First-principles data

crystal; space group; system; functional; remark; result; expt.
Rh2O3(II)-type alumina; -; -; r2SCAN+D4; -; calculated band-gap energy 6.65 eV; Al2O3 (α, R-3c): band gap 8.8 eV (300 K)
InGa₃PSb₂As; Pmm2; ε = -3% along [001], all other strain components zero; GGA-PBEsol; without LO-TO splitting; highest phonon wavenumber at q = 0 (without LO–TO splitting) 322 1/cm; -
OsBi₂; Pnnm; -; r²SCAN; -; "ρ 13.86 g/cm^3; mean nearest-neighbour distance 2.737 Å; unit cell dimension a 6.216 Å; b lattice parameter 6.983 Å; c-axis lattice parameter 3.357 Å; ⟨d⟩ from the Bi site to its 4 NNs 2.835 Å"; -
Rh₃PtGa₂; P2/m; biaxial ε_∥ = +3%, (001) plane; r²SCAN; -; "electronic density of states near the Fermi level (within about 0.2 eV) 0.703 states/eV per atom; total energy per atom referenced to zero strain 25.41 meV atom⁻¹; avg. in-plane stress (+ = tension) 8.955 GPa"; -
Ta₂NbRu₆Pt₃; C2/m; at 4 gigapascals; GGA-PBEsol; -; lowest optical-branch frequency at the BZ center (negative for an imaginary mode) 99.28 1/cm; -
Ba₆GeO₈; Fm3̄m; -; HLE17; -; directional harmonic mean hole mass ⟨1/m_h*⟩⁻¹ 1.398 m_0; -
VCrB4; Pmmm; -; LDA (VWN); -; calculated band-gap energy 0.00 eV; -
K₂PtF₄; P4/mmm; -; PET-MAD-S 1.6 (machine-learned potential); -; formation energy per atom -2.36 eV per atom; -
MgCd₂ZnTe₄; R3m; -; r²SCAN; -; calculated band-gap energy 1.39 eV; -
In₃Al₂As₅; I4̄m2; -; B3PW91; -; calculated minimum direct band gap 1.402 eV; -
K₂GeClBr₃; Immm; lattice fixed to that of Rb₂GeClBr₃; HSE; without LO-TO splitting; highest phonon wavenumber at q = 0 (without LO–TO splitting) 121 1/cm; -
Sn₂Se₅; C2/m; -; GGA-PBEsol; -; effective mass of electrons 0.14 m_0; -